[HSE06 hybrid DFT] chalcopyrite GaAgTe2: ΔHf = -0.40 eV atom⁻¹ [expt.: formation enthalpy -119.6 kJ/mol (298 K, EMF)]
[r2SCAN meta-GGA] Cr3Si-type V3Ge (remark: the magnetic order is undecided): maximum on-site magnetic moment = 0.12 μB, magnetization = 0.11 T, absolute spin polarisation at the Fermi level = 33 %, min(E_non-FM) − EFM = 2 meV per magnetic atom
[r²SCAN+rVV10] Pb3P2O8 (C2, #5): net magnetization = 0.00 μB/atom
[BEEF-vdW] MnAsO3H (Cc, #9): net magnetization = 0.00 μB/atom
[r2SCAN meta-GGA] Cd3PI3 (Pm, #6): calculated E_gap = 1.82 eV
[r²SCAN+rVV10] CdKSb (P63/mmc, #194): net magnetization = 0.00 μB/atom
[r²SCAN+rVV10] Re2OBr4Cl2 (C2/m, #12): ΔHf = -0.67 eV atom⁻¹
[r²SCAN+rVV10] herbertsmithite (Cu3ZnO6H6Cl2) (remark: the magnetic order is undecided): maximum on-site magnetic moment = 0.68 μB, magnetization = 0.00 T, min(E_non-FM) − EFM = -26 meV per magnetic atom
[DFT (PBE)] Cu3La3Sb4 (I-43d, #220): average volume per atom = 24.3 Å³/atom
[r²SCAN+rVV10] PdMgBiRbO6 (P312, #149): average volume per atom = 16.8 Å³/atom
[r²SCAN+U] Co2Rb3O5 (Cm, #8): ΔHf = -1.38 eV atom⁻¹
[r2SCAN meta-GGA] PtGdAs (P63mc, #186): ΔHf = -1.34 eV atom⁻¹
[r2SCAN meta-GGA] EuMg2H6 (P4/mmm): ΔHf = -0.42 eV atom⁻¹
[r2SCAN meta-GGA] Li4GeO5 (Pmn21, #31): D_calc = 3.58 g/cc, energy above the convex hull of competing phases = 137 meV/atom, cohesive energy per atom = 4.24 eV atom⁻¹
[r²SCAN+D4] MoLa2O6 (I-42m, #121): net magnetization = 0.00 μB/atom
[DFT (PBE)] Sn2AuKSb (I4mm, #107): net magnetization = 0.00 μB/atom
[r2SCAN meta-GGA] Mn4V3Sb (Im-3m, #229): ΔHf = -0.16 eV atom⁻¹
[DFT-LDA] GeP2 (P-421m, #113): calculated E_gap = 0.48 eV
[HSE06 hybrid DFT] K2S2O7 (P1, #1): calculated E_gap = 7.28 eV
[r2SCAN meta-GGA] Gd5O4(SeO3)2Br3 (C2/m): ΔHf = -2.69 eV atom⁻¹
[r2SCAN meta-GGA] Al3Au2AgLu3 (P-62m, #189): average volume per atom = 19.9 Å³/atom
[r2SCAN meta-GGA] NiFe3 (P42/mmc, #131): ΔHf = -0.04 eV atom⁻¹
[r²SCAN+rVV10] GaSbSe3 (Pnma): calculated E_gap = 1.11 eV
[DFT (PBE)] WBeO4 (I41/amd, #141): ΔHf = -2.23 eV atom⁻¹
[DFT (PBE)] LiB6C (Amm2, #38): ΔHf = -0.18 eV atom⁻¹
[G0W0@r²SCAN] AgMnF3 (R-3c), start: r²SCAN: r2SCAN+G0W0 band gap = 3.45 eV, minimum direct quasiparticle gap within a single spin channel (G_0W_0, r²SCAN starting point) = 3.55 eV, CBM exchange splitting ΔEex (G₀W₀/r²SCAN) = 0.00 eV, valence band edge spin splitting (G0W0 on r2SCAN) = 0.00 eV
[r2SCAN meta-GGA] CrSO4F (I-4, #82): D_calc = 3.80 g/cc, energy above the convex hull of competing phases = 41 meV/atom, cohesive energy per atom = 4.63 eV atom⁻¹
[r2SCAN meta-GGA] SnCaNa2S4 (I-42m, #121): ΔHf = -1.30 eV atom⁻¹
[r²SCAN+D4] CdXe2Br2 (P-3m1, #164): net magnetization = 0.00 μB/atom
[r²SCAN+rVV10] InCs2IO6 (R-3m, #166): average volume per atom = 16.0 Å³/atom
[r2SCAN meta-GGA] Be3B2N4 (P63/mmc, #194): D_calc = 3.02 g/cc, energy above the convex hull of competing phases = 228 meV/atom, cohesive energy per atom = 5.83 eV atom⁻¹
[r²SCAN+D4] LiBr·H2O (P2, #3): D_calc = 2.66 g/cc, energy above the convex hull of competing phases = 32 meV/atom [expt.: LiBr(H2O) (phase not stated): density 2.51 g/cm³]